First-principles data

AuNaSe [#129]
functional: r²SCAN+rVV10
remark: doubtful
c11: 44.69 GPa
c12: 65.87 GPa
c13: 35.16 GPa
c33: 72.30 GPa
c44: 12.31 GPa

Al3NiPt [#156], (11-20)-plane biaxial strain: -1.5%
functional: optB88-vdW
electronic density of states near the Fermi level (within about 0.2 eV): 0.207 states/eV per atom

V3WSe7Te [#156]
functional: vdW-DF2
net spin moment: 0.23 μB/atom

AlIn2N3 [#119]
functional: PBE+D3
c33: 186.8 GPa
c44: 86.86 GPa
ν_VRH: 0.308
HV (empirical estimate): 9.424 GPa
aggregate compressional wave velocity VP: 6.181 km/s
polycrystalline transverse sound velocity: 3.253 km/s

SnGe3Te4 [R-3m], +1.6% biaxial strain in the (10-10) plane
functional: GGA-PBEsol
elastic strain energy: 4.256 meV atom⁻¹
mean in-plane stress (negative in compression): 1.592 GPa

high tridymite (SiO2)
functional: GGA-PBE
calculated E_gap: 5.43 eV
lab value: SiO2 (phase not stated): band gap = 9.0 eV (300 K)

VNb2N3 [P-6m2]
functional: GGA-PBE
E_form: -1.31 eV per atom

InBAs2 [P-4m2]
functional: LDA
mean atomic volume: 19.6 Å3/atom

Ta3Ge4Si2 [#21], +1% [001] uniaxial strain
functional: r²SCAN
electronic density of states near the Fermi level (within about 0.2 eV): 0.360 states/eV per atom
elastic strain energy: 1.960 meV atom⁻¹
uniaxial stress (tension positive): 4.088 GPa

Al3PtLa [#107]
functional: GGA-PBE
calculated E_gap: 0.00 eV

hexagonal diamond Si, -1.2% [1-100] uniaxial strain
functional: GGA-PBEsol
strain averaged over the two transverse directions: 0.243 %

AlGaAsSb [#160], (0001)-plane biaxial strain: -1.5%
functional: GGA-PBEsol
remark: doubtful: the gap is so narrow that the bands may be inverted
hole eff. mass (directional harmonic avg.): 0.121 mₑ

Ni3PtIr3Fe [#115]
functional: GGA-PBEsol
mean atomic volume: 12.5 Å3/atom

SnMgO3 [#155]
functional: SevenNet-l3i5 (machine-learned potential)
bulk modulus B: 144 GPa

orthorhombic SrH2
functional: GGA-PBE
calculated E_gap: 3.13 eV

GaYP2 [#156]
functional: r²SCAN+rVV10
remark: doubtful: the cell is unstable against strain in DFT
c11: 87.53 GPa
c12: 39.22 GPa
c13: 48.97 GPa
c33: 123.4 GPa
c44: -9.39 GPa